{"compound": "Si₀.₅Ge₀.₅(100)-(2×1) with Cl-capped dimers (one Cl per dimer atom) and adsorbed CF₂", "system": "coverage 0.82 per nm², reacted: its C on 1 Ge and 1 Si, inserted into a surface bond, and in the surface 1 Ge-Si bond opened", "method": "HSE06-D3//r2SCAN+rVV10", "remark": "not checked against measurements; one random arrangement of the alloy; other products may be lower", "adsorption energy of the reacted state relative to the gas-phase molecule (negative if exothermic) [eV]": -1.99}
{"compound": "CF3COOH adsorbed on hydroxylated monoclinic HfO2(-111), with 2.3 terminal OH and 2.3 bridging OH per nm²", "system": "coverage 0.76 per nm², reacted: split into C2O2F3 (on Hf) and H (on O), 1 O-H bond opened", "method": "RPBE-D3//r2SCAN+rVV10", "remark": "not checked against measurements; other products may be lower", "adsorption energy of the reacted state relative to the gas-phase molecule (negative if exothermic) [eV]": -2.08}
{"compound": "H2O2 adsorbed on 4H-SiC(0001), with one H on each top Si atom", "system": "coverage 1.02 per nm², reacted: split into OH (with H from the surface, on Si) and OH2 (unbound), 1 O-O and 1 O-H bonds opened and 1 O-H bond formed", "method": "RPBE-D3//r2SCAN+rVV10", "remark": "not checked against measurements; other products may be lower", "adsorption energy of the reacted state relative to the gas-phase molecule (negative if exothermic) [eV]": -4.55}
{"compound": "MoO2Cl2 adsorbed on bare rutile SnO2(110)", "system": "coverage 0.78 per nm², reacted: split into MoO2Cl (on O and Sn) and Cl (on Sn), 1 Mo-Cl bond opened", "method": "HSE06-D3//r2SCAN+rVV10", "remark": "not checked against measurements; depends on the slab's thickness; other products may be lower", "adsorption energy of the reacted state relative to the gas-phase molecule (negative if exothermic) [eV]": -3.41}
{"compound": "Ta(NMe2)5 adsorbed on bare RuAl(110)", "system": "coverage 1.00 per nm², reacted: split into TaC8H24N4 (on Al and Ru), C2H5N (on Al and Ru) and H (on Ru), 1 Ta-N and 1 C-H bonds opened", "method": "r2SCAN+rVV10", "remark": "this method missed its lab check; other products may be lower", "adsorption energy of the reacted state relative to the gas-phase molecule (negative if exothermic) [eV]": -3.24}
{"compound": "SiH₃(OH) on clean Cu(111)", "system": "coverage 1.14 per nm², reacted: split into SiOH3 (on Cu) and H (on Cu), 1 Si-H bond opened", "method": "r2SCAN+rVV10", "remark": "this method missed its lab check; other products may be lower", "adsorption energy of the reacted state relative to the gas-phase molecule (negative if exothermic) [eV]": -1.20}
{"compound": "SiH₂I₂ on clean W(110)", "system": "coverage 0.88 per nm², reacted: split into SiH2 (on W) and 2 × I (on W), 2 I-Si bonds opened", "method": "r2SCAN+rVV10", "remark": "this method missed its lab check; other products may be lower", "adsorption energy of the reacted state relative to the gas-phase molecule (negative if exothermic) [eV]": -6.22}
{"compound": "clean alpha-phase Al₂O₃(0001) substrate after CF adsorption", "system": "coverage 0.73 per nm², reacted: split into C (on Al and O) and F (on Al), 1 C-F bond opened", "method": "RPBE-D3//r2SCAN+rVV10", "remark": "not checked against measurements; other products may be lower", "adsorption energy of the reacted state relative to the gas-phase molecule (negative if exothermic) [eV]": -2.66}
{"compound": "MeCHO adsorbed on amorphous SiO2 with 4.1 F per nm²", "system": "coverage 0.69 per nm², reacted: its O on 1 Si, 1 of its C on 1 O, inserted into a surface bond, and in the surface 1 Si-O bond opened", "method": "rev-vdW-DF2//r2SCAN+rVV10", "remark": "not checked against measurements; one small patch, and a learned potential made the glass; the surface is metastable, as it has a lower form; other products may be lower", "adsorption energy of the reacted state relative to the gas-phase molecule (negative if exothermic) [eV]": -0.99}
{"compound": "ZrCl₄/GaN(0001) with OH and H₂O on the top-layer Ga atoms in a 3:1 ratio", "system": "coverage 0.95 per nm², reacted: split into ZrCl3 (on O) and Cl (on Ga), 1 Zr-Cl bond opened", "method": "rev-vdW-DF2//r2SCAN+rVV10", "remark": "not checked against measurements; the slab has an unscreened polarization field; the surface is metastable, as it has a lower form; other products may be lower", "adsorption energy of the reacted state relative to the gas-phase molecule (negative if exothermic) [eV]": -2.37}
{"compound": "GaCl₃ on clean Co(0001)", "system": "coverage 1.19 per nm², reacted: split into GaCl (on Co) and 2 × Cl (on Co), 2 Ga-Cl bonds opened", "method": "r2SCAN+rVV10", "remark": "this method missed its lab check; counts from the monomer, though the vapour can be largely dimers; other products may be lower", "adsorption energy of the reacted state relative to the gas-phase molecule (negative if exothermic) [eV]": -3.69}
{"compound": "SiMe3(NMe2) adsorbed on bare TiN(111), ending in Ti", "system": "coverage 1.08 per nm², reacted: split into SiC4H10N (on Ti), 2 × H (on Ti) and CH3 (on Ti), 1 Si-C and 2 C-H bonds opened", "method": "vdW-DF2", "remark": "the same calculation in r2SCAN+rVV10 missed its lab check; other products may be lower", "adsorption energy of the reacted state relative to the gas-phase molecule (negative if exothermic) [eV]": -4.51}
{"compound": "HBr on amorphous InGaZnO₄ with 6.9 OH/nm²", "system": "coverage 0.86 per nm², reacted: split into Br (on Ga) and H (on O), 1 Br-H bond opened", "method": "rev-vdW-DF2//r2SCAN+rVV10", "remark": "not checked against measurements; one small patch, and a learned potential made the glass; the surface is metastable, as it has a lower form; other products may be lower", "adsorption energy of the reacted state relative to the gas-phase molecule (negative if exothermic) [eV]": -1.90}
{"compound": "WCl₆ adsorbed on the clean m-ZrO₂(-111) surface", "system": "coverage 0.75 per nm², reacted: split into WCl5 (on O and Zr) and Cl (on Zr), 1 W-Cl bond opened", "method": "r2SCAN+rVV10", "remark": "not checked against measurements; other products may be lower", "adsorption energy of the reacted state relative to the gas-phase molecule (negative if exothermic) [eV]": -3.48}
{"compound": "SiMe3F adsorbed on bare Mo(110)", "system": "coverage 0.89 per nm², reacted: split into SiC2H6F (on Mo) and CH3 (on Mo), 1 Si-C bond opened", "method": "rev-vdW-DF2", "remark": "the same calculation in r2SCAN+rVV10 missed its lab check; other products may be lower", "adsorption energy of the reacted state relative to the gas-phase molecule (negative if exothermic) [eV]": -1.17}
{"compound": "O3 adsorbed on bare NiAl(110)", "system": "coverage 1.08 per nm², reacted: split into 3 × O (on Al and Ni), 2 O-O bonds opened", "method": "r2SCAN+rVV10", "remark": "this method missed its lab check; other products may be lower", "adsorption energy of the reacted state relative to the gas-phase molecule (negative if exothermic) [eV]": -12.00}
{"compound": "WF6 adsorbed on fluorinated wurtzite ZnO(10-10), with 11.9 F per nm²", "system": "coverage 0.75 per nm², reacted: split into WF5 (on O and Zn) and F (on Zn), 1 W-F bond opened", "method": "rev-vdW-DF2//r2SCAN+rVV10", "remark": "not checked against measurements; the surface is metastable, as it has a lower form; other products may be lower", "adsorption energy of the reacted state relative to the gas-phase molecule (negative if exothermic) [eV]": -0.38}
{"compound": "3-hexyne adsorbed on Ru(0001), with a full layer of H in fcc hollows", "system": "coverage 0.99 per nm², reacted: C6H11 (with H from the surface, on H and Ru)", "method": "r2SCAN+rVV10", "remark": "not checked against measurements; other products may be lower", "adsorption energy of the reacted state relative to the gas-phase molecule (negative if exothermic) [eV]": -1.51}
{"compound": "MoOCl₄/Si(100)-(2×1)-H (one H bonded to each dimer atom)", "system": "coverage 0.85 per nm², reacted: split into MoCl4 (on H) and O (on Si), 1 Mo-O bond opened", "method": "r2SCAN+rVV10", "remark": "not checked against measurements; other products may be lower", "adsorption energy of the reacted state relative to the gas-phase molecule (negative if exothermic) [eV]": -2.23}
{"compound": "Cl₂/InP(110) adsorption system with a bare substrate", "system": "coverage 0.68 per nm², reacted: split into Cl (on In) and Cl (on P), 1 Cl-Cl bond opened", "method": "HSE06-D3//r2SCAN+rVV10", "remark": "the same calculation in r2SCAN+rVV10 missed its lab check; other products may be lower", "adsorption energy of the reacted state relative to the gas-phase molecule (negative if exothermic) [eV]": -3.42}
{"compound": "SiH3(NiPr2) adsorbed on bare CoSi2(111), ending in a Si-Co-Si trilayer", "system": "coverage 0.91 per nm², reacted: split into SiC6H16N (on Co and Si) and H (on Co and Si), 1 Si-H bond opened", "method": "vdW-DF2", "remark": "not checked against measurements; other products may be lower", "adsorption energy of the reacted state relative to the gas-phase molecule (negative if exothermic) [eV]": -0.61}
{"compound": "N2O adsorbed on bare NiSi(010), in the setting Pnma, whose b is the shortest axis", "system": "coverage 0.89 per nm², reacted: split into N2 (on Ni) and O (on Si), 1 N-O bond opened", "method": "vdW-DF2", "remark": "not checked against measurements; the thin slab distorts; the surface is metastable, as it has a lower form; other products may be lower", "adsorption energy of the reacted state relative to the gas-phase molecule (negative if exothermic) [eV]": -4.59}
{"compound": "PH₃ on clean Ir(111)", "system": "coverage 0.98 per nm², reacted: split into PH2 (on Ir) and H (on Ir), 1 P-H bond opened", "method": "RPBE", "remark": "the same calculation in r2SCAN+rVV10 missed its lab check; other products may be lower", "adsorption energy of the reacted state relative to the gas-phase molecule (negative if exothermic) [eV]": -1.77}
{"compound": "AlCl₃/AlN(10-10) adsorption system with a bare substrate", "system": "coverage 1.08 per nm², reacted: split into AlCl2 (on Al and N) and Cl (on Al), 1 Al-Cl bond opened", "method": "ωB97M-V//r2SCAN+rVV10", "remark": "not checked against measurements; counts from the monomer, though the vapour can be largely dimers; other products may be lower", "adsorption energy of the reacted state relative to the gas-phase molecule (negative if exothermic) [eV]": -4.49}